AlTa4C3 MAX phase, Mg dopant on a Ta site (6-fold site), 12.5% Mg substitution
functional: DFT-PBEsol
D(E) averaged from about 0.4 eV below to about 0.4 eV above EF: 0.256 states/eV per atom

L12 AuCu3 (Pm-3m), Zn substituting for Cu, 1 in 24
functional: DFT-r2SCAN
D(E) averaged from about 0.4 eV below to about 0.4 eV above EF: 0.290 states/eV per atom

tetragonal Ga4La9 (I4/m)
functional: DFT-HSE06
D(E) averaged from about 0.4 eV below to about 0.4 eV above EF: 0.737 states/eV per atom

orthorhombic BaHOCl (Pnma)
functional: PET-OMAD-S (machine-learned potential)
remark: doubtful: this method may have relaxed the cell to another structure than the given one
mean atomic volume: 17.4 A^3/atom

rhombohedral MoY6O12 (R-3), La dopant on an Y site, 1 out of 12
functional: r2SCAN+D3(BJ)
substitution energy E_sub: 0.68 eV

rhombohedral BiInK2Cl6 (R3), Sr dopant on a K site (site 2 of 2), 1 out of 8
functional: DFT-PBEsol
remark: doubtful
substitution energy E_sub: -0.33 eV

trigonal Bi2SrO6 (P-31m), Cu dopant on a Bi site, 1 out of 6
functional: r2SCAN+rVV10
substitution energy E_sub: 3.79 eV

tetragonal PdK5O2Br (P4/mmm), neutral K interstitial, 36-atom host supercell
functional: DFT-r2SCAN
total magnetization of the cell: 1 μB
largest single-site spin moment (m_max): 0.023 μB

tetragonal Ga3Pt4HfCa2 (P-4m2), neutral C in an interstitial position, 30-site supercell, all Δμ = 0 relative to the elemental phases
functional: r2SCAN+SOC
remark: doubtful: it includes the strain energy of another functional's geometry
defect formation energy: 1.24 eV

monoclinic Ga2InAl5Te2Se6 (Pm)
functional: HSE06+D3(BJ)
remark: doubtful: it includes the strain energy of another functional's geometry
mixing energy relative to In3GaTeSe3 and Al3GaTeSe3 in the R3m structure: -2.401 meV atom⁻¹

Cu2MoSe4 (I-42m), neutral Mo vacancy, 35-atom cell, from the pure elements
functional: r2SCAN+rVV10
defect formation energy: 3.76 eV

tetragonal Zn4LaMg8 (I4/mmm), In dopant on a Zn site (site 1 of 2), 1 out of 16
functional: DFT-PBEsol
remark: doubtful
D(E) averaged from about 0.4 eV below to about 0.4 eV above EF: 0.341 states/eV per atom

tetragonal GaCu2AuTe4 (I-42m), Cd dopant on a Ga site, 1 out of 4
functional: DFT-HSE06
substitution energy E_sub: 0.68 eV

monoclinic Bi2Sb4SeTe8 (C2/m), freestanding sheet, layer count 1
functional: HSE06+D3(BJ)
remark: doubtful: it includes the strain energy of another functional's geometry
formation energy: -0.06 eV per atom

monoclinic Al2GaCu3Se6 (C2), Co dopant on an Al site (site 1 of 3), 1 out of 8
functional: DFT-r2SCAN
substitution energy E_sub: 1.83 eV

monoclinic AgIBr2 (100) (C2/m), 7.4 Å thick film
functional: DFT-PBEsol
EA: 4.95 eV

orthorhombic Bi2Rh7NiMg10 (Imm2), middle dopant pair
functional: DFT (LDA)
D(E) averaged from about 0.4 eV below to about 0.4 eV above EF: 0.539 states/eV per atom

MgZrAl (P-62m), (10-10) surface, 6.8 Å film
functional: WC
D(E) averaged from about 0.2 eV below to about 0.2 eV above EF: 1.092 states/eV per atom

tetragonal NiZrHf2 (110) (P4/mmm), 6.7 Å thick film
functional: DFT-r2SCAN
electron work function: 3.84 eV

thortveitite (scandium pyrosilicate) (C2/m), Li dopant on a Si site, 1 out of 6
functional: DFT-PBEsol
total magnetization of the cell: 3.001 μB
largest single-site spin moment (m_max): 0.568 μB

Li8N2Te (I41md), P substituting for Te, 1 in 4
functional: DFT-PBEsol
substitution energy E_sub: 1.96 eV

tetragonal Ag2SbAlTe4 (I-4), Pb dopant on an Ag site (site 2 of 2), 1 out of 10
functional: DFT-r2SCAN
remark: doubtful
substitution energy E_sub: 0.75 eV

Rb3As2 (C2/c), (110) surface, 6.3 Å film
functional: N12
remark: doubtful: it includes the strain energy of another functional's geometry
γ_surf: 0.08 J m⁻²

hexagonal ZrO (P-62m), Sc substituting for Zr (6-fold site), 16.7% Sc
functional: DFT-r2SCAN
D(E) averaged from about 0.4 eV below to about 0.4 eV above EF: 0.298 states/eV per atom

AlB3N4 (P-43m), neutral N vacancy, 64-atom cell, from the pure elements
functional: DFT-r2SCAN
defect formation energy: 5.04 eV

monoclinic Ga5InSe5S (Cm)
functional: r2SCAN+D3(BJ)-ATM
hole effective mass mh* harmonically averaged over directions: 0.335 m0

SbTeCl (P3m1), sheet, 1 layer
functional: rVV10
hole effective mass mh* harmonically averaged over directions: 1.031 m0

Mg3RhCu2, (110) film, about 9 Å thick, with Zn for the outermost Mg
functional: DFT-HSE06
theoretical band gap: 0.00 eV

cubic NiRhScY (F-43m), Zr dopant on a Sc site, 1 out of 8
functional: r2SCAN+SOC
remark: doubtful: it includes the strain energy of another functional's geometry
substitution energy E_sub: 0.31 eV

MnAu2Zn (Fm-3m), (110) surface, 4.4 Å film
functional: DFT-PBEsol
γ_surf: 1.16 J m⁻²

rhombohedral CsHoSe2 (R-3m)
functional: PBEsol+SOC
largest single-site spin moment (m_max): 3.607 μB
maximum magnitude of the site-projected orbital moment: 3.395 μB

orthorhombic CrZn2MgN4 (Pmn2_1), Cd dopant on a Zn site, 1 out of 8
functional: LC-ωPBE
theoretical widest DOS gap near the Fermi level EF: 7.010 eV
theoretical gap between the highest occupied and lowest unoccupied levels: 7.010 eV